First-principles data

Q: What does DFT-HSE06 give for the (001) surface plane of CaLa2B10O19 [C2] (a half layer of O termination above O and LaBO2, from the bulk band edges)?
A: The conduction band minimum below the vacuum level is 0.1 eV.

Task: estimate the DFT-r2SCAN result for the (010) surface of YMoB4 [Pbam] (ending in B over B and Y, from the bulk band edges).
Answer: conduction band minimum below the vacuum level 4.1 eV

Q: What does r2SCAN+U give for the (11-23) surface of NdFe3(BO3)4 [R32] (ending in O over 2 O and B, from the bulk band edges) (remark: 4f levels left out)?
A: The conduction band minimum below the vacuum level is 4.2 eV.

Task: estimate the DFT-r2SCAN result for the (10-11) surface plane of KAsF6 [R-3] (a half layer of K termination above F, from the bulk band edges).
Answer: conduction band minimum below the vacuum level 1.7 eV

Task: estimate the DFT-HSE06 result for the (111) surface plane of TaRuAs [F-43m] (As termination above Ru, from the bulk band edges).
Answer: conduction band minimum below the vacuum level 4.2 eV

Q: What does r2SCAN+rVV10 give for the (101) surface of BaSn2S4 [Pnma] (ending in half a plane of Sn over 2 S, from the bulk band edges)?
A: The conduction band minimum below the vacuum level is 3.3 eV.

Q: What does DFT-HSE06 give for the (001) surface plane of La2Cu2O5 [C2/c] (Cu termination above CuO2, from the bulk band edges)?
A: The conduction band minimum below the vacuum level is 2.8 eV.

Q: What does DFT-HSE06 give for the (100) surface plane of TiGeTe6 [C2/m] (2 Te termination above 2 Te and Te, from the bulk band edges)?
A: The conduction band minimum below the vacuum level is 4.4 eV.

Q: What does r2SCAN+U give for the (101) surface plane of Nd4Ni3O8 [I4/mmm] (NiO termination above O, from the bulk band edges) (remark: 4f levels left out)?
A: The conduction band minimum below the vacuum level is 3.6 eV.

Q: What does DFT-HSE06 give for the (10-1) surface plane of Sr2BN2I [P21/m] (2 I termination above Sr, from the bulk band edges)?
A: The conduction band minimum below the vacuum level is 2.2 eV.

Task: estimate the DFT-HSE06 result for the (010) surface of SrAu2SnS4 [I222] (ending in AuS2 over SrSn, from the bulk band edges).
Answer: conduction band minimum below the vacuum level 4.0 eV

Q: What does r2SCAN+rVV10 give for the (001) surface plane of Ba3Zr2Se7 [I4/mmm] (Se termination above Ba, from the bulk band edges)?
A: The conduction band minimum below the vacuum level is 3.9 eV.

Q: What does r2SCAN+U give for the (111) surface plane of BaSrMnWO6 [F-43m] (a half layer of Mn termination above SrO3, from the bulk band edges)?
A: The conduction band minimum below the vacuum level is 1.4 eV.

Task: estimate the DFT-r2SCAN result for the (001) surface plane of W11MoO36 [Pmmm] (a half layer of O termination above MoO, from the bulk band edges).
Answer: conduction band minimum below the vacuum level 7.3 eV

Task: estimate the DFT-HSE06 result for the (211) surface of pyrochlore Y2Hf2O7 [Fd-3m] (ending in half a plane of YHfO over O, from the bulk band edges).
Answer: conduction band minimum below the vacuum level 1.1 eV

Q: What does r2SCAN+U give for the (210) surface plane of TiGeVO6 [P42nm] (3 O termination above 3 O, TiGeV and 3 O, from the bulk band edges)?
A: The conduction band minimum below the vacuum level is 5.6 eV.